crystal, space group, case, method, remark, A(¹¹B) principal value (smallest in magnitude) [MHz], intermediate-magnitude principal value of A(¹¹B) [MHz], boron-11 HFC principal value (largest in magnitude) [MHz], core-polarization correction to the ¹¹B Fermi-contact hyperfine coupling [MHz]
BN, F-43m, "O–vacancy defect pair (O_N–V_B), charge +1, spin 3/2, about C3v symmetry, nucleus: B with 4 N at 1.53 to 1.57 Å, 1.53 Å from the atom with the most spin, mean of 6 alike", DFT-HSE06, a state with opposed spins is lower; not HSE06's ground state; in a test radical the isotropic part was over 25% off the all-electron value, -5.13, -8.07, -8.88, 0.72
4H-SiC, P6₃mc, "B–Cl defect pair (B_Si–Cl_C), 4H polytype, charge -1, spin 1/2, on the hexagonal site of C and the quasi-cubic site of Si, about C1 symmetry, nucleus: B with 3 C at 1.65 Å, part of the defect, 3.91 Å from the atom with the most spin", DFT-HSE06, in a test radical the isotropic part was over 25% off the all-electron value, 0.98, 1.07, 2.06, -0.23